Simulation summary

tetradymite-type Sb2Te2Se (R-3m) by r2SCAN+rVV10, corrected for spin-orbit coupling => E_f -0.19 eV atom⁻¹